DFT results

r²SCANh run on LuHfSbO6 (space group P321) finished: magnetization M = 0.00 Bohr magnetons per atom
r²SCAN+U run on Cr2OCl2 (space group C2/c) finished: magnetization M = 0.00 Bohr magnetons per atom
PBE run on LiCr2F6 (space group R3) finished: calculated band gap = 0.00 eV
r2SCAN run on Fe4Mo2O13 (space group P312) finished: calculated Eg^dir = 0.79 eV